Compound; Space group; System; Method; Result
HfTiS4; P2/m; -; r²SCAN+rVV10 shifted to the HSE06 gap; "refractive index n_c at 589 nm 3.38; refractive index at 589 nm for light polarized along b 4.13; real part of the refractive index for E ∥ a at 589 nm 4.41"
Y6Zn23C; Fm-3m, no. 225; -; r²SCAN; E_form -0.39 eV atom⁻¹
LaMg4Ga2; P42/mnm, no. 136; -; r²SCAN; "ε″ (interband, 0.5 eV) 64; ε″ (interband, 0.75 eV) 38; ε″ (interband, 1 eV) 36; ε″ (interband, 1.25 eV) 36; ε″ (interband, 1.5 eV) 36; ε″ (interband, 2 eV) 22"
BaPt2B; Ima2, no. 46; -; r²SCAN; calculated band gap with SOC 0.00 eV
Sc2TiInC; P4/mmm, no. 123; -; r²SCAN; incompressibility 117 GPa
LaPt4Si; Cmcm, no. 63; -; r²SCAN; "real part of the dielectric function at 633 nm 1.8; imaginary permittivity ε″ at 633 nm 23"
fresnoite (Ba2TiSi2O8); -; -; r²SCAN; "average Ba Bader charge 1.67 e; average Ti Bader charge 2.29 e; average Si Bader charge 3.31 e; average O Bader charge -1.53 e"
KYTi2O6; C2/c, no. 15; -; r²SCAN shifted to the HSE06 gap; "refractive index at 589 nm at 31° to the c axis 1.86; refractive index at 589 nm in a direction 47° from the a axis 1.90; refractive index at 589 nm for light polarized along b 1.93"
HoIrSi; Pnma, no. 62; Ir-193 Mossbauer data; r²SCAN; isomer shift (IS) at the Ir site relative to Ir metal 0.42 mm/s
KCoRhSe3; P21/m, no. 11; -; r²SCAN; "electron density-of-states effective mass 4.2 m₀; CB effective density of states at 300 K 2.2e+20 cm⁻³; gap to the next-higher conduction band in the same spin channel 0.03 eV; hole effective mass 3.7 m₀; m_dh* 6.7 m₀; N_v at 300 K 4.3e+20 cm⁻³"
FrAmO2(NO3)3; R-3c, no. 167; -; r²SCAN; Am magnetic moment 2.59 μ_B
K3Pu2SbTe6; C2/m, no. 12; -; r²SCAN+rVV10; "Sb–Te nearest-neighbor distance 3.09 angstrom; Pu–Te nearest-neighbor distance 3.15 angstrom; K–Te nearest-neighbor distance 3.49 angstrom"